First-principles data

fluorinated ZnO(10-10) (wurtzite) with F at 11.9 per nm², C atom (bonded to H and 2 C; one of 3 alike) of intact adsorbed pyridine, θ = 0.75 nm⁻²; PBEsol ΔSCF on r2SCAN+rVV10 geometries (remark: its lab check passed, but had no case like this; the surface is metastable, as it has a lower form; a bond of the surface opens); EB(C 1s) (adsorbate-free surface E_vac = 0, calibrated to one experimental line): 291.71 eV
bare Ge(100) in the p(2×2) buckled-dimer reconstruction, surface Ge atom (bonded to 3 Ge, and to C of the adsorbate; 0.5 Å below the adsorbate-free surface's top heavy atom) beside the adsorbed product of the step MgCp2 → Mg(C5H5)* + C5H5*, θ = 0.78 nm⁻²; HSE06 ΔSCF on r2SCAN+rVV10 geometries (remark: its lab check passed, but had no case like this; a 3p hole stands in for the 3d one; the product may have lower forms); EB(Ge 3d5/2) (adsorbate-free surface E_vac = 0, calibrated to one experimental line): 34.24 eV; Ge 3d5/2 binding energy shift relative to the substrate peak: 0.42 eV
tetragonal (P42/nmc) ZrO2 with Al on 6.25% of the cation sites and W on 3.12% of the cation sites, stress-free, one quasi-random Zr29Al2WO64 cell; HSE06 on r2SCAN+rVV10 geometries (remark: the same calculation in r2SCAN+rVV10 missed its lab check; the tetragonal cell is distorted, and is tetragonal only on average); energy relative to the polar o-phase (Pca2_1): -11.5 meV per formula unit
amorphous In-Ga oxide (In:Ga = 1:5), O atom (neighbours Ga at 1.88 Å (which has 4 O), Ga at 1.91 Å (5 O), Ga at 2.07 Å (5 O)), defect-free, quenched sample 3, 1 eV broadening, energy scale calibrated to ZnO's measured peak; r2SCAN with a full core hole (remark: not checked against measurements; a learned potential made the glass); O K-edge absorption cross section at the 1st of 3 peaks: 1.40 Mb; maximum cross-section σ_max of O K-edge absorption peak 2 of 3: 0.73 Mb; absolute height of the 3rd of 3 oxygen K-edge absorption peaks: 0.42 Mb
amorphous InZnO_x (In/Zn = 1/3), O atom (bonded to 4 Zn at 1.93 to 2.03 Å), pristine, quenched model 6; LAK on r2SCAN geometries (remark: such values missed their lab check; a learned potential made the glass); ¹⁷O C_Q: -1.96 MHz
Ru [P63/mmc], cleavage through a sheet of Pt on Ru sites in the (0001) plane, 3.95 Pt per nm² or 1 per 4 primitive cells of the plane, neutral cell, cut between atomic planes 2.13 Å apart; r²SCAN (remark: not checked against measurements); relaxed work of separation W_sep (both surfaces combined): 5.22 J/m2
monoclinic ZrO2 [P21/c], C on O's site next to Hf on Zr's site, charge +3, spin 1/2, on the O site with 3 Zr at a mean 2.09 Å, about C1 symmetry, nucleus: O with 1 C at 1.38 Å and 2 Zr at 2.21 to 2.22 Å, 1.38 Å from the atom with the most spin; r2SCAN on HSE06 geometries (remark: in a test radical the isotropic part was over 25% off the all-electron value); ¹⁷O isotropic hyperfine coupling constant: -19.9 MHz; anisotropic ¹⁷O hyperfine coupling constant b (A∥ = a + 2b): -17.6 MHz
HfO4Zr [P21], rhenium dopant on a zirconium site, chemically ordered alloy; HSE06; emission linewidth at 300 K for hole capture by the 0 charge state: 0.74 eV
H interstitial in 1:2:4 (Ga:Sn:Zn) amorphous Ga-Sn-Zn oxide, site average; HSE06 (remark: a learned potential made the glass; probably too shallow; leaves out levels buried in the valence band, so may be too shallow); filled Kohn-Sham defect level of H relative to the conduction band minimum (CBM) in the -1 charge state: -2.03 eV
atomic Si on the Al-terminated γ-TiAl(110) surface, indices of the four-atom cell, 1.5 Si atoms/nm², most stable site; r2SCAN+rVV10 on rescaled rev-vdW-DF2 geometries (remark: the same calculation in rev-vdW-DF2 missed its lab check on pure metals; the slab may have a lower magnetic state; metastable, as a structure with a displaced host atom lies lower); Si adsorption energy relative to bulk Si, negative when exothermic: 0.11 eV
clean (110) surface of InP, F atom (bonded to In of the surface; one of 2 alike) of reacted SF6 (split into F3S (with no bond to the surface), 2 × F (on In) and F (on P)), θ = 0.68 nm⁻²; r2SCAN ΔSCF on r2SCAN+rVV10 geometries (remark: its lab check passed, but had no case like this; other products may be lower); EB(F 1s) (adsorbate-free surface E_vac = 0, calibrated to one experimental line): 688.97 eV
uncovered (0001) face of cobalt, S atom (bonded to 3 Co of the surface) of reacted SOCl2 (split into S (on Co), O (on Co) and 2 × Cl (on Co)), θ = 1.19 nm⁻²; PBEsol ΔSCF on r2SCAN+rVV10 geometries (remark: other products may be lower); binding energy of the S 2p3/2 photoemission line (zero at the Fermi level, calibrated using one measured line): 161.07 eV